Calculated properties

At the GGA-PBE level, Mg2SrAs2 (P-3m1) shows a ρ of 3.73 g/cm³, an energy above the convex hull of competing phases of -127 meV atom⁻¹ and an atomization energy per atom of 3.08 eV atom⁻¹. At the r²SCAN level, Rh3BaB2 (P6/mmm) shows a ρ of 9.18 g/cm³, an atomization energy per atom of 5.59 eV atom⁻¹ and a density of states at the Fermi level of 0.288 per eV per atom. At the r²SCAN level, Re4BC (P-6m2) shows a ρ of 18.11 g/cm³, an energy above the convex hull of competing phases of 7 meV atom⁻¹, an atomization energy per atom of 7.50 eV atom⁻¹ and a density of states at the Fermi level of 0.30 per eV per atom. According to GGA-PBE, CuSiNS (Pca21) has a ρ of 3.69 g/cm³ and an atomization energy per atom of 4.69 eV atom⁻¹. At the r²SCAN level, Ir5Sc2SiB2 (P4/mbm) shows a ρ of 13.94 g/cm³, an energy above the convex hull of competing phases of -25 meV atom⁻¹, an atomization energy per atom of 7.00 eV atom⁻¹ and a density of states at the Fermi level of 0.24 per eV per atom. At the GGA-PBE level, H3B7O9 (R3) shows a ρ of 0.72 g/cm³, an energy above the convex hull of competing phases of 30 meV atom⁻¹ and an atomization energy per atom of 6.00 eV atom⁻¹. According to r²SCAN, Na6OTe2 (P-3m1) has a ρ of 3.25 g/cm³, an energy above the convex hull of competing phases of 22 meV atom⁻¹ and an atomization energy per atom of 2.72 eV atom⁻¹. At the r²SCAN level, Sc2Ti2PtB5 (Cmcm) shows a ρ of 6.37 g/cm³, an energy above the convex hull of competing phases of 72 meV atom⁻¹, an atomization energy per atom of 6.43 eV atom⁻¹ and a density of states at the Fermi level of 0.22 per eV per atom. According to r²SCAN, CrCuLaSrO5 (C2/m) has a ρ of 6.13 g/cm³, an energy above the convex hull of competing phases of 46 meV atom⁻¹ and an atomization energy per atom of 5.63 eV atom⁻¹. At the r2SCAN+U level, VRb4O3Br2 (Cmcm) shows a ρ of 3.34 g/cm³ and an energy above the convex hull of competing phases of 114 meV atom⁻¹. At the r²SCAN level, ReNiO4 (C2/m) shows a ρ of 8.31 g/cm³, an energy above the convex hull of competing phases of -7 meV atom⁻¹ and an atomization energy per atom of 5.50 eV atom⁻¹. At the r²SCAN level, HfNaI5 (P-1) shows a ρ of 4.71 g/cm³, an energy above the convex hull of competing phases of 8 meV atom⁻¹ and an atomization energy per atom of 3.13 eV atom⁻¹. According to r2SCAN+rVV10, BaHfTe3 (P63/mmc) has a ρ of 6.79 g/cm³, an atomization energy per atom of 4.64 eV atom⁻¹ and a density of states at the Fermi level of 0.22 per eV per atom. According to r2SCAN+U, VCrO3 (Ibca) has a ρ of 4.91 g/cm³ and an energy above the convex hull of competing phases of 23 meV atom⁻¹. According to r2SCAN+U, lithium metaarsenate (R3c) has a ρ of 5.07 g/cm³. Experimentally, LiAsO3 (C2/c) has a density of 3.66 g/cm³ (single crystal, pycnometry). At the r²SCAN level, Na4NiO4 (P42/nmc) shows a ρ of 2.59 g/cm³, an energy above the convex hull of competing phases of 126 meV atom⁻¹ and an atomization energy per atom of 3.50 eV atom⁻¹.